Nb$_{4}$Mo(110) surface [I4/m, no. 87], 5.1 Å thick; DFT (r2SCAN); work function 3.9 eV
PtNi$_{2}$(001) surface [Cmcm, no. 63], 9.2 Å thick; DFT (r2SCAN); work function 5.1 eV
ZrTiAs2 [P63mc], (11-20) surface, 5.5 Å film; hybrid DFT (HSE06); work function 4.1 eV
Pt$_{2}$Ni$_{3}$Sn$_{4}$(11$\bar{2}$0) surface [P3m1, no. 156], 4.2 Å thick; DFT (r2SCAN); work function 4.6 eV
Ca6PdAu5 [Cmmm], (010) surface, 22.6 Å film; hybrid DFT (HSE06); work function 2.9 eV
NiBiSe, (001) film, about 9 Å thick, with In for the outermost Bi; DFT (r2SCAN); work function 4.2 eV
Hf2N [Pnnm], (001) surface, 4.8 Å film; BEEF-vdW; work function 3.7 eV
Ca$_{6}$ZnGa(100) surface [I4/mmm, no. 139], 5.2 Å thick; DFT (PBEsol); work function 3.0 eV
LaPtInGa$_{2}$(100) surface [P4/nmm, no. 129], 4.4 Å thick; DFT (r2SCAN); work function 3.7 eV
RuCoGa2 [Fm-3m], (110) surface, 10.3 Å film; HSE12s; work function 4.7 eV
HfZrNb$_{2}$Si$_{2}$(100) surface [I4mm, no. 107], 5.7 Å thick; vdW-DF3-opt1; work function 4.1 eV
MgHf4In5 [P4/mmm], (101) surface, 6.1 Å film; HISS; work function 3.7 eV
Hf$_{2}$Ni(101) surface [I4/mcm, no. 140], 10.0 Å thick; DFT (PBEsol); work function 3.7 eV
Au3SnSb2 [I4/mmm], (100) surface, 4.0 Å film; r2SCAN+SOC; work function 4.6 eV
MgTi$_{2}$Nb(110) surface [P4/mmm, no. 123], 11.7 Å thick; optB88-vdW; work function 4.4 eV
Mg$_{4}$Sc$_{3}$Ag(110) surface [P4/mmm, no. 123], 4.9 Å thick; r2SCAN+SOC; work function 3.7 eV
TiAuAl [P63/mmc], (11-20) surface, 6.6 Å film; r2SCAN+D3(BJ)+SOC; work function 4.7 eV
Co$_{3}$Si(100) surface [Pmmn, no. 59], 5.9 Å thick; r2SCAN+rVV10; work function 5.0 eV
PtPd$_{2}$Cu(001) surface [Cmcm, no. 63], 7.6 Å thick; DFT (PBEsol); work function 5.4 eV
Ti$_{4}$Fe$_{5}$Ga(101) surface [P4/mmm, no. 123], 8.6 Å thick; DFT (PBEsol); work function 3.8 eV
La$_{3}$GeN, (100) thin film, slab thickness of about 10 Å, indexed in the ordered cell, La atoms nearest the surface replaced with Lu; HSE12s (remark: doubtful: this k-mesh is coarse for a metal); work function 2.3 eV
VMoSi(10$\bar{1}$0) surface [P$\bar{6}$2m, no. 189], 23.0 Å thick; r2SCAN+SOC; work function 4.6 eV
Zr$_{2}$AuAl$_{2}$(100) surface [P4/mbm, no. 127], 19.7 Å thick; DFT (PBEsol); work function 3.8 eV
In$_{2}$S$_{2}$Se, neutral vacancy on the Se sublattice ($\mathrm{V_{Se}}$) in a sheet, 35-atom supercell; BEEF-vdW; work function 5.5 eV